Calculated properties

Calculations on Ca_{i} migration in CF-type CaAl2O4 (ion charge: 2, path: the easiest) with HSE06 on a learned potential's paths yield a migration energy of 2.77 eV.

Calculations on vacancy-assisted diffusion of substitutional Li on Zn sites in zinc-blende ZnS (F-43m) (triply negative) with r²SCAN (remark: The guest and the vacancy have formal charges of one sign, so they may repel, and be kept together only by the definition) yield a 3D migration energy barrier Em of 1.20 eV and a peak energy of the highest guest-atom jump of 0.53 eV.

With r²SCAN, we obtain for K_{i} migration in orthorhombic Si2N2O (singly positive) (remark: this method missed its lab check) a diffusion barrier along [0 0 1] of 0.91 eV.

With RPA+ on r²SCAN's orbitals, we obtain for interstitial vanadium diffusion in wurtzite ZnO (doubly positive, unpaired electrons: 3) (remark: In r2SCAN a form with the displaced host atom further from the guest, or the host further rearranged, lies up to 0.2 eV below the lowest compact form; At the lowest form or the saddle a carrier is only weakly bound, and spreads over much of the supercell; r2SCAN's gap at that k-point is only 0.20 eV in one structure, and the RPA is unsure at small gaps; r2SCAN's own value at that k-point differs by 0.65 eV from that with the cell's usual sampling, so the defect's levels disperse or its state differs; this method missed its lab check) a migration energy within the (0 0 1) plane of 0.82 eV.

Calculations on Cu_{i} migration in Cu4SnP10 (R3m) (ion charge: 1, path: the easiest) with r²SCAN on a learned potential's paths yield a migration energy of 0.88 eV.

With r²SCAN, we obtain for Fe_{i} migration in α-quartz GeO2 (P3121) (triply positive, unpaired electrons: 5) a migration energy barrier along the [0 0 1] direction of 0.35 eV and an upper bound on the 3D migration barrier of 1.24 eV.

With RPA+ on r²SCAN's orbitals, we obtain for Ca_{i} migration in zinc-blende BN (doubly positive) (remark: In r2SCAN a form with the displaced host atom further from the guest, or the host further rearranged, lies up to 0.3 eV below the lowest compact form; this method missed its lab check) an energy barrier for migration in three dimensions of 2.07 eV.

Calculations on Ru_{i} migration in garnet Y3Al5O12 (Ia-3d) (net charge +4, unpaired electrons: 2) with HSE (remark: In r2SCAN a form with the displaced host atom further from the guest, or the host further rearranged, lies up to 0.2 eV below the lowest compact form) yield a 3D migration energy barrier Em of 1.70 eV.

With r²SCAN on a learned potential's paths, we obtain for Ba_{i} migration in Ba2WO3F4 (Cc) (ion charge: 2, path: the easiest) a migration energy of 1.19 eV.

With HSE, we obtain for vacancy-assisted diffusion of substitutional Zr on Sc sites in bixbyite Sc2O3 (Ia-3) (doubly negative) a 3D migration energy barrier Em of 3.09 eV and a peak energy of the highest guest-atom jump of 3.09 eV.

Calculations on Cu_{i} migration in Cu2GeS3 (Imm2) (path: the easiest) with r²SCAN on a learned potential's paths yield a migration energy of 0.20 eV.

Calculations on B_{i} migration in rutile TiO2 (triply positive) with r²SCAN (remark: this method missed its lab check) yield a diffusion barrier along [0 0 1] of 0.67 eV.